Formula	Space group	System	Theory	Remark	Result
Zr3CuN	Cmcm	-	r2SCAN meta-GGA	-	ρ 7.04 g/cm3; energy relative to competing phases -27 meV/atom; cohesive energy (E_coh) 6.09 eV atom⁻¹; electronic density of states at the Fermi level N(EF) 0.66 per eV per atom
(0001)-oriented rhombohedral Fe3GaAl surface	R-3m	-	r2SCAN meta-GGA	-	surface energy σ 1.57 J/m^2
hexagonal Sc2GaTe	P63/mmc	-	r2SCAN+rVV10	-	volume per atom 23.5 Å^3/atom
Sc2GeSe	R-3m	neutral Se vacancy, Se-rich	r2SCAN+rVV10	-	E_form 4.74 eV
Nb4N5	I4/m	-	r2SCAN+rVV10	-	elongation of the equilibrium morphology 1; flatness of the crystal's equilibrium form 1.04; area fraction of the dominant facet family in the Wulff shape 56 %; Wulff-averaged surface energy 1.747 J/m^2; E_f of a 5 nm nanoparticle -1.127 eV atom⁻¹; equilibrium morphology sphericity 0.84
monoclinic Hg3Al2Se6	C2	-	r2SCAN meta-GGA	-	volume per atom 27.0 Å^3/atom
orthorhombic MnFeAl4	Cmmm	-	r2SCAN meta-GGA	-	maximum local moment m_max 3.06 μ_B; magnetisation μ0M 0.00 T; magnitude of the spin polarization at the Fermi level 0.00 %; FM stabilisation energy against the most favourable competing order -65 meV per magnetic atom
orthorhombic ordered In0.5Al0.5N	Pna21	-	a calculation of effective masses (r2SCAN on HSE06's structure, without spin-orbit coupling)	-	splitting between the top two valence bands at the VBM 0.03 eV
tetragonal Ti2VO6	P42/mnm	-	r2SCAN+U+rVV10	-	maximum local moment m_max 0.80 μ_B; magnetisation μ0M 0.00 T; FM stabilisation energy against the most favourable competing order -2 meV per magnetic atom
tetragonal Hf2Ti3Si4	P41212	-	r2SCAN meta-GGA	-	net magnetic moment μ 0.00 μB per atom
beta-NaGaO2	-	temperature: 300, carriers: electrons, doping: 19	r2SCAN meta-GGA	-	AMSET electron mobility along the second-best axis at 300 K 71 cm2/V·s; relative contribution of polar optical phonons to electron scattering in the pure crystal at 300 K 72 %; Fröhlich scattering rate for electrons in the pristine material at 300 K 45.9 per ps; electron drift mobility μ computed using AMSET at a carrier density of 10¹⁹ cm⁻³ and 300 K 66 cm2/V·s; n-type electrical conductivity from AMSET at a carrier density of 10¹⁹ cm⁻³ and T = 300 K 105 S/cm; n-type PF_max at 300 K (AMSET, best axis) 3.0 μW/(cm K²)
trigonal ordered Sn0.25Ge0.75O2	P3221	-	r2SCAN meta-GGA	-	formation enthalpy -1.69 eV atom⁻¹
(310)-oriented tetragonal Ta5W4 surface	I4/mmm	-	r2SCAN+rVV10	-	surface energy σ 3.75 J/m^2
trigonal ordered Mg0.125Zn0.875O	P3m1	-	r2SCAN meta-GGA	-	formation enthalpy -1.79 eV atom⁻¹
monoclinic Ti4CN	P21/c	-	r2SCAN meta-GGA	-	theoretical band gap Eg 0.00 eV
Pd3Se	Cmcm	-	r2SCAN meta-GGA	-	volume per atom 16.7 Å^3/atom
(010)-oriented orthorhombic Ho2Ir3Ga9 surface	Cmcm	-	r2SCAN meta-GGA	-	surface energy σ 1.38 J/m^2
K2TeBr2Cl4	I4/m	-	r2SCAN+rVV10	-	ρ 3.17 g/cm3; energy relative to competing phases 4 meV/atom; cohesive energy (E_coh) 2.77 eV atom⁻¹
L12 TiZn3	-	-	r2SCAN meta-GGA	-	net magnetic moment μ 0.00 μB per atom
(211)-oriented L10 PdZn surface	-	-	r2SCAN meta-GGA	-	surface energy σ 1.58 J/m^2
rhombohedral Sc3AsTe2	R-3m	-	r2SCAN+rVV10	-	volume per atom 23.5 Å^3/atom
tetragonal ordered Mg0.5Cd0.5SiP2	I-4	Pd_i center	the study of a defect (r2SCAN, against HSE06's band edges)	-	ΔEf of the defect at midgap under optimal growth conditions for its formation 1.67 eV; midgap interstitial formation energy E_form relative to the elemental phase 0.81 eV
orthorhombic HfPtZn2	Cmcm	-	r2SCAN meta-GGA	-	shear elastic modulus 54 GPa; elastic modulus (E) 143 GPa
L-SbOF	-	-	r2SCAN+rVV10	-	position of the hole polaron level relative to the valence band edge 1.28 eV; stabilisation energy of the self-trapped hole relative to the delocalised hole 0.212 eV
monoclinic Li5SbO5	C2/m	-	HSE06 hybrid DFT	-	net magnetic moment μ 0.00 μB per atom
cubic NiPt7	Fm-3m	-	r2SCAN meta-GGA	-	net magnetic moment μ 0.00 μB per atom
tetragonal BaCo2Nb2O8	I41/acd	-	r2SCAN+U	-	maximum local moment m_max 2.60 μ_B; magnetisation μ0M 0.00 T; FM stabilisation energy against the most favourable competing order -7 meV per magnetic atom
D8m V5Si3	-	-	r2SCAN, with the LDA for the positron	-	lifetime of delocalized positrons in the perfect lattice 114 ps
(100)-oriented cubic Sc4C3 surface	I-43d	-	r2SCAN meta-GGA	may be polar	surface energy σ 2.13 J/m^2
rhombohedral PbBi2S4	R-3m	-	r2SCAN+rVV10	-	shear elastic modulus 23 GPa; elastic modulus (E) 58 GPa
tetragonal MgBeSn2As4	I-4	Si_As center	the study of a defect (r2SCAN+rVV10, against HSE06's band edges)	-	ΔEf of the defect at midgap under optimal growth conditions for its formation 1.62 eV; E_form (lowest-energy defect site, midgap EF, growth conditions favouring the defect) 1.62 eV
FeNi7	Fm-3m	interstitial Al	r2SCAN meta-GGA	with one Ni atom pushed out of its site	insertion voltage V_ins (one Al atom added) -1.04 V; ΔV on adding one Al atom 21.5 Å3